First-principles data

When the Mo/Si-terminated (100) surface of A15 Mo3Si with one Cl adatom per cell (surface cell area 95 Å²) is calculated with DFT-r2SCAN, the mean Mo–Cl bond distance across the interface between added atoms and substrate is 2.49 Å.